Calculated properties

1. freestanding Hf0.5Zr0.5O2 membrane with (100) faces and 3 cation layers, derived from the monoclinic P21/c polymorph, Hf and Zr in alternate planes, bare: HSE06 on r2SCAN+rVV10 geometries (remark: not checked against measurements; it may have no barrier to the lower form; only metastable; the k-mesh can miss a band edge) electron affinity (EA) from the bulk conduction band minimum, higher-vacuum-level face 3.38 eV, Eea relative to the bulk conduction-band edge (face with the lower vacuum energy) 2.17 eV
2. unsupported 8-cation-layer (110) slab cleaved from ferroelectric o-HfO2 (Pca21), polar axis c, 1×2 cell, bare: one-shot HSE06 on r2SCAN+rVV10 orbitals and geometries (remark: not checked against measurements; the k-mesh can miss a band edge) mean electron affinity χ of the two faces, referenced to the bulk conduction band minimum 0.73 eV
3. unsupported 12-cation-layer (101) slab cleaved from ferroelectric o-ZrO2 (Pca21), polar axis c, with 1 × (F⁻ added on the positive face and O replaced by F on the negative face) per 37 Å² cell: one-shot HSE06 on r2SCAN+rVV10 orbitals and geometries (remark: not checked against measurements; the k-mesh can miss a band edge) electron affinity from the bulk CBM at the positive polar surface 1.98 eV, E_vac − E_CBM(bulk) at the negative polar face 2.52 eV
4. freestanding (100)-oriented rutile SnO2 (P42/mnm) film 6 cation layers thick, at +2% biaxial strain, bare: one-shot HSE06 on r2SCAN+rVV10 orbitals and geometries (remark: not checked against measurements; a one-shot gap may be too wide; the k-mesh can miss a band edge) mean electron affinity χ of the two faces, referenced to the bulk conduction band minimum 6.56 eV
5. freestanding (100)-oriented rutile TiO2 (P42/mnm) film 6 cation layers thick, 2×2 cell, with 3 × (O replaced by NH) on each face per 54 Å² cell: r2SCAN+rVV10 (remark: not checked against measurements; sensitive to the arrangement of H; the k-mesh can miss a band edge) electron affinity (EA) from the bulk conduction band minimum, higher-vacuum-level face 4.03 eV, Eea relative to the bulk conduction-band edge (face with the lower vacuum energy) 4.00 eV
6. free-standing (-201) nanosheet of β-Ga2O3 (C2/m) containing 10 layers of cations, indexed on a 12.2 × 3.0 × 5.8 Å cell, bare: one-shot HSE06 on r2SCAN+rVV10 orbitals and geometries (remark: not checked against measurements; the k-mesh can miss a band edge) mean electron affinity χ of the two faces, referenced to the bulk conduction band minimum 5.09 eV